{"compound": "interstitial O in amorphous In-Ga oxide (In:Ga = 1:5)", "system": "charge 0, as a peroxide ion, with O bonded to Ga at 1.86 Å, Ga at 2.35 Å, and O bonded to Ga at 2.04 Å, Ga at 2.19 Å, In at 2.32 Å", "method": "r2SCAN meta-GGA", "remark": "a learned potential made the glass", "O–O bond distance [Å]": 1.458, "highest harmonic wavenumber of the defect with the host atoms frozen [1/cm]": 924, "mean atoms-in-molecules (AIM) charge of that oxygen [e]": -0.71}